First-principles data

At the optB88-vdW level, NbPt6Sn (P4/mmm) shows a density of states N(E) averaged over approximately E_F ± 0.2 eV of 0.688 states/eV per atom. According to GGA-PBEsol, InTi4CN2 (P-6m2) (on the lattice of Ti4AlCN2) has a density of states N(E) averaged over approximately E_F ± 0.2 eV of 0.431 states/eV per atom. At the GGA-PBEsol level, intermetallic Lu4CuIn3 (P4/mmm) (+0.8% biaxial strain in the (001) plane) (remark: doubtful) shows a density of states N(E) averaged over approximately E_F ± 0.2 eV of 0.682 states/eV per atom and a strain energy E_s of 0.669 meV atom⁻¹. According to r²SCAN, the hafnium cobalt nickel silicide HfCoNiSi2 (Cccm) (+2.4% biaxial strain in the (001) plane, other dimensions held) has a density of states N(E) averaged over approximately E_F ± 0.2 eV of 0.569 states/eV per atom, a strain energy E_s of 21.23 meV atom⁻¹ and a mean in-plane normal stress in the tension-positive convention of 10.27 GPa. According to vdW-DF2, intermetallic Zr4Pd5In (P4/mmm) (+2% uniaxial strain along [110]) has a density of states N(E) averaged over approximately E_F ± 0.2 eV of 1.003 states/eV per atom. At the DFT-LDA level, ordered SrPd2As1.5Sb0.5 (P-4m2) shows a density of states N(E) averaged over approximately E_F ± 0.2 eV of 0.524 states/eV per atom. At the HSE level, hcp Ta (P63/mmc) shows a density of states N(E) averaged over approximately E_F ± 0.2 eV of 1.020 states/eV per atom and a Fermi velocity averaged over the Fermi surface of 5.990 10⁵ m/s. At the GGA-PBEsol level, the hafnium gold nitride Hf3AuN (Pm-3m) (+2% biaxial strain in the (110) plane) shows a density of states N(E) averaged over approximately E_F ± 0.2 eV of 0.559 states/eV per atom, a strain energy E_s of 12.13 meV atom⁻¹ and a mean in-plane normal stress in the tension-positive convention of 5.924 GPa. According to v2-sregTM, intermetallic Ba2Mg4GaSn3 (P-4m2) has a density of states N(E) averaged over approximately E_F ± 0.2 eV of 0.384 states/eV per atom. At the r²SCAN+rVV10 level, intermetallic TiNiAgAl (F-43m) shows a density of states N(E) averaged over approximately E_F ± 0.2 eV of 0.514 states/eV per atom and a Fermi velocity averaged over the Fermi surface of 2.338 10⁵ m/s. According to optB88-vdW, intermetallic SrNi2Ga2 (Fddd) has a density of states N(E) averaged over approximately E_F ± 0.2 eV of 0.567 states/eV per atom. At the DFT-LDA level, the niobium rhenium telluride Nb2ReTe6 (C2/m) shows a density of states N(E) averaged over approximately E_F ± 0.2 eV of 0.398 states/eV per atom.